[PBEsol] TaPd3 in P6_3/mmc: mean density of states in a window of roughly ±0.2 eV centred on EF = 0.479 states/eV per atom
[MS0] Rb2Tl3AgO2S in Pmm2: atomic volume = 30.0 Å³ per atom
[r2SCAN+D4] K4AgCl5 (1 0 0) in I4, 19.1 Å slab: IP = 5.46 eV
[PET-OMAD-S (machine-learned potential)] InAlTe3 in Cc: bulk modulus B = 22 GPa
[LDA] Hf3TiSe8 in P-3m1: atomic volume = 22.1 Å³ per atom
[LDA] Rb2MnI6 in Fm-3m (remark: doubtful: the moment doesn't fit the electron count, so bands are partly filled on this k-mesh): calculated occupied-unoccupied gap = 0.000 eV
[r2SCAN+rVV10] Pd5NiGeSi2 (0 1 0) in Amm2, 22.5 Å slab: mean density of states in a window of roughly ±0.2 eV centred on EF = 0.216 states/eV per atom
[r2SCAN] Heusler NbCo2Al in Fm-3m, mercury-on-aluminum substitution, substitution level 1/8: mean density of states in a window of roughly ±0.4 eV centred on EF = 0.333 states/eV per atom, spin polarization near the Fermi level = 64.93 %, total spin moment per cell = 15 Bohr magnetons, maximum local spin moment = 1.162 Bohr magnetons